Calculated properties

PET-OMAD-S (machine-learned potential) predicts that MgPbSSe (space group R3m) ((11-20) in-plane biaxial strain of -2.4%, no out-of-plane cell relaxation) has an energy relative to the unstrained cell of 12.21 meV/atom and a mean in-plane stress, positive in tension of -3.788 GPa. revPBE predicts that BaAl2Te4 (space group I422) has an energy of formation of -0.91 eV/atom. PET-OMat-S (machine-learned potential) gives MoCrS6 (space group Fm-3m) a bulk modulus of 77 GPa. PBE+U predicts that Gd3Pt6NiC2 (space group P63/mmc) has a lattice constant a of 5.532 Å and a lattice constant c of 14.80 Å. rev-vdW-DF2 predicts that Pb3Ta3C4Ge2 (space group P3m1) has a density of states within about 0.4 eV of the Fermi level of 0.452 states/eV per atom. DFT-PBEsol predicts that In4Ga2As3Sb3 (space group Amm2) has an energy of formation of 0.00 eV/atom. PET-MAD-S 1.6 (machine-learned potential) predicts that HgPbSeTe (space group R3m) has a volume of 38.1 Å³/atom. optB88-vdW gives Ba2ZrTiO6 (space group P4/mmm) (under biaxial strain of -0.75% in the (001) plane) a mean electron mass of 0.65 m_e. DFT-PBEsol gives Ru4Ir3 (space group P3m1) (-1.5% strain applied along the [11-20] axis) an energy relative to the unstrained cell of 5.677 meV/atom and a uniaxial stress, positive in tension of -8.960 GPa. MACE-MPA-0 (machine-learned potential) gives LaYAl2O6 (space group R32) (uniaxial ε_[0001] = +2.4%, ε⊥ = 0) an energy relative to the unstrained cell of 6.778 meV/atom and a uniaxial stress, positive in tension of 8.159 GPa. In the lab, Ba0.5Sr0.5TiO3 (alloy, Pm-3m) shows an optical gap of 3.05 eV (film, spin-coated at 5500 rpm on Si(100), annealed 850 C, reflectance Tauc plot). DFT-PBE predicts that BaSrTi2O6 (space group I4mm) (-2% strain applied along the [100] axis) has a theoretical band gap of 1.85 eV. DFT-PBEsol gives PdNiIn3 (space group P3m1) (+0.75% strain applied along the [11-20] axis) a lattice constant a of 4.436 Å, a lattice constant c of 5.419 Å, a density of 9.113 g/cm³, a mean distance to the nearest neighbour of 2.676 Å, a shortest distance from Ni to its first shell of neighbours of 2.639 Å and a longest distance from Ni to its first shell of neighbours of 3.022 Å. Experiment gives W (Im-3m) a bulk modulus of 299 GPa (single crystal, from elastic constants). WC predicts that W has a bulk modulus of 322 GPa. SCAN predicts that Ni2Ga3 (space group P-3m1) has a theoretical band gap of 0.00 eV. PBE+D3(BJ) gives GaTaAs2Br2 (space group Pm) (remark: doubtful) a mean electron mass of 0.89 m_e. DFT-PBE gives CdInGaO4 (space group Imma) a lattice constant a of 6.282 Å, a lattice constant b of 6.499 Å, a lattice constant c of 9.051 Å, a density of 6.488 g/cm³ and a mean distance to the nearest neighbour of 2.088 Å.